DFT results

DFT-r2SCAN run on Al6 Ir1 La1 (P4/mmm, no. 123) finished: lattice parameter a = 4.291 angstrom, c-axis lattice parameter = 8.425 angstrom
DFT-PBEsol run on Ir3Cu2 (R-3m) finished: lattice parameter a = 2.674 angstrom, c-axis lattice parameter = 31.95 angstrom
DFT-r2SCAN run on Ge2 N1 Y4 (I4/mmm, no. 139) finished: lattice parameter a = 4.575 angstrom, c-axis lattice parameter = 15.27 angstrom
DFT-r2SCAN run on Ag1 Bi1 Zn1 (C2/m, no. 12), Cu_Zn, 1 out of 8 finished: lattice parameter a = 8.007 angstrom, lattice parameter b = 4.604 angstrom, c-axis lattice parameter = 8.043 angstrom, ⟨dNN⟩ (dopant site, 8-fold coordination) = 2.745 angstrom, relative variation of the volume per atom = -0.565 %
DFT-r2SCAN run on Rh5PtAl6 (C2/m), Cd substituting for Al (next to 6 Al, 2 Pt and 6 Rh), 1 in 18 finished: lattice parameter a = 4.174 angstrom, lattice parameter b = 12.52 angstrom, c-axis lattice parameter = 6.240 angstrom, ⟨dNN⟩ (dopant site, 14-fold coordination) = 2.829 angstrom, relative variation of the volume per atom = 1.247 %
DFT-r2SCAN run on Ga3 Pt1 Zr4 (P4/mmm, no. 123) finished: lattice parameter a = 3.041 angstrom, c-axis lattice parameter = 16.00 angstrom, ρ = 8.633 g/cm³, average nearest-neighbour interatomic distance = 2.929 angstrom, average distance between Ga and its 12 nearest neighbours = 2.979 angstrom
DFT-r2SCAN run on tetragonal rutile vanadium dioxide, S_O, 1 out of 16 finished: lattice parameter a = 4.817 angstrom, c-axis lattice parameter = 2.880 angstrom, ⟨dNN⟩ (dopant site, 3-fold coordination) = 2.352 angstrom, relative variation of the volume per atom = 13.07 %
DFT-PBEsol run on spinel FeV2O4, Mn_V, 1 out of 8 finished: lattice parameter a = 8.302 angstrom, ⟨dNN⟩ (dopant site, 6-fold coordination) = 2.053 angstrom, relative variation of the volume per atom = 0.424 %
DFT-r2SCAN run on Ag3 Ba1 Te3 (R-3, no. 148) finished: lattice parameter a = 7.999 angstrom, c-axis lattice parameter = 24.24 angstrom
DFT-r2SCAN run on Ge1 Si1 Zr4 (P4/mcc, no. 124) finished: lattice parameter a = 6.654 angstrom, c-axis lattice parameter = 5.345 angstrom, ρ = 6.535 g/cm³, average nearest-neighbour interatomic distance = 2.775 angstrom, shortest interatomic contact = 2.672 angstrom
DFT-HSE06 run on trigonal lithium hexafluorozirconate finished: lattice parameter a = 4.991 angstrom, c-axis lattice parameter = 4.660 angstrom, ρ = 3.620 g/cm³, average nearest-neighbour interatomic distance = 2.021 angstrom, shortest interatomic contact = 2.019 angstrom [experiment: a = 4.98, c = 4.66 Å]
DFT-PBEsol run on Cu2 In3 Mg3 Rh1, thin (10-10)-oriented layer, ~13 Å thick, indexed on the ordered crystal's axes finished: lattice parameter a = 3.221 angstrom, lattice parameter b = 7.566 angstrom, average nearest-neighbour interatomic distance = 2.679 angstrom, thickness t measured between outermost atomic centres = 11.51 angstrom
DFT-r2SCAN run on cubic gallium phosphide, Br_P, 1 out of 16 finished: lattice parameter a = 5.489 angstrom, ⟨dNN⟩ (dopant site, 4-fold coordination) = 2.759 angstrom, relative variation of the volume per atom = 2.077 %
DFT-r2SCAN run on D022 niobium trialuminide (I4/mmm, no. 139), Ge_Al (site 2 of 2), 1 out of 27 finished: lattice parameter a = 3.832 angstrom, c-axis lattice parameter = 8.550 angstrom, ⟨dNN⟩ (dopant site, 12-fold coordination) = 2.830 angstrom, relative variation of the volume per atom = -0.148 %
DFT-HSE06 run on Li2 Rb2 Te4 Zr1 (C2, no. 5) finished: lattice parameter a = 6.685 angstrom, lattice parameter b = 14.79 angstrom, c-axis lattice parameter = 6.665 angstrom
r²SCAN+rVV10 run on As1 Bi1 Se3 (R3m, no. 160) finished: lattice parameter a = 3.954 angstrom, c-axis lattice parameter = 28.74 angstrom
DFT-r2SCAN run on Sn4SbAs2 (I-42m) finished: lattice parameter a = 5.842 angstrom, c-axis lattice parameter = 12.54 angstrom
DFT-HSE06 run on PbSnMgSe3 (C2) finished: lattice parameter a = 7.260 angstrom, lattice parameter b = 12.62 angstrom, c-axis lattice parameter = 4.119 angstrom, ρ = 6.272 g/cm³, average nearest-neighbour interatomic distance = 2.832 angstrom, average distance between Mg and its 6 nearest neighbours = 2.837 angstrom
DFT-PBEsol run on Ba2 O5 Ti2 (P4/mmm, no. 123) finished: lattice parameter a = 3.953 angstrom, c-axis lattice parameter = 8.052 angstrom, ρ = 5.944 g/cm³, average nearest-neighbour interatomic distance = 2.146 angstrom, average distance between Ba and its 8 nearest neighbours = 2.803 angstrom
DFT-HSE06 run on Al1 Nb1 O6 Pb2 (Fm-3m, no. 225), Bi_Pb, 1 out of 8 finished: lattice parameter a = 7.871 angstrom, ⟨dNN⟩ (dopant site, 12-fold coordination) = 2.774 angstrom, relative variation of the volume per atom = 1.614 %
DFT-r2SCAN run on 6H-barium ruthenate (P6_3/mmc, no. 194), As_O (site 1 of 2), 1 out of 18 finished: lattice parameter a = 5.770 angstrom, c-axis lattice parameter = 14.34 angstrom, ⟨dNN⟩ (dopant site, 2-fold coordination) = 2.330 angstrom, relative variation of the volume per atom = 4.186 %
DFT-r2SCAN run on A15 Mo3Ir, Pb_Ir, doped with 25% lead finished: lattice parameter a = 5.016 angstrom, ⟨dNN⟩ (dopant site, 12-fold coordination) = 2.871 angstrom, relative variation of the volume per atom = 2.963 %
DFT-r2SCAN run on In5AlPSb5 (P1) finished: lattice parameter a = 4.521 angstrom, lattice parameter b = 9.032 angstrom, c-axis lattice parameter = 10.07 angstrom
DFT-r2SCAN run on Ga1 In3 S4 Te2 (Cm, no. 8), As_S (site 4 of 4), 1 out of 12 finished: lattice parameter a = 13.84 angstrom, lattice parameter b = 3.981 angstrom, c-axis lattice parameter = 11.88 angstrom, ⟨dNN⟩ (dopant site, 2-fold coordination) = 2.449 angstrom, relative variation of the volume per atom = -0.266 %
DFT-r2SCAN run on MgCuO2 (Cmme) finished: lattice parameter a = 6.026 angstrom, lattice parameter b = 8.224 angstrom, c-axis lattice parameter = 3.024 angstrom
DFT-PBEsol run on Bi3 In12 Sn1 (P4/mmm, no. 123) finished: lattice parameter a = 4.555 angstrom, c-axis lattice parameter = 20.81 angstrom
r²SCAN+D3(BJ) run on Se6 V1 Zr2 (R-3, no. 148) finished: lattice parameter a = 6.354 angstrom, c-axis lattice parameter = 18.20 angstrom, ρ = 5.537 g/cm³, average nearest-neighbour interatomic distance = 2.580 angstrom, average distance between Zr and its 6 nearest neighbours = 2.669 angstrom
DFT-r2SCAN run on C1 N3 Ti8 (P-4m2, no. 115), B_N (site 1 of 2), 1 out of 6 finished: lattice parameter a = 4.192 angstrom, c-axis lattice parameter = 8.903 angstrom, ⟨dNN⟩ (dopant site, 6-fold coordination) = 2.139 angstrom, relative variation of the volume per atom = 1.731 %
DFT-r2SCAN run on C3 Si2 W1 (P3m1, no. 156), P_C (next to 4 Si), 1 out of 12 finished: lattice parameter a = 3.137 angstrom, c-axis lattice parameter = 8.225 angstrom, ⟨dNN⟩ (dopant site, 4-fold coordination) = 2.190 angstrom, relative variation of the volume per atom = 4.281 %
DFT-r2SCAN run on Ba2MgF6 (P-3m1) finished: lattice parameter a = 5.747 angstrom, c-axis lattice parameter = 4.491 angstrom
DFT-r2SCAN run on Al1 Ir1 Rh1 Zn1 (F-43m, no. 216), Ni_Rh, 1 out of 8 finished: lattice parameter a = 5.963 angstrom, ⟨dNN⟩ (dopant site, 8-fold coordination) = 2.571 angstrom, relative variation of the volume per atom = -0.572 %
DFT-r2SCAN run on C2 Si1 Ti3 (P6_3/mmc, no. 194), S_C, 1 out of 16 finished: lattice parameter a = 3.086 angstrom, c-axis lattice parameter = 17.74 angstrom, ⟨dNN⟩ (dopant site, 6-fold coordination) = 2.283 angstrom, relative variation of the volume per atom = 1.591 %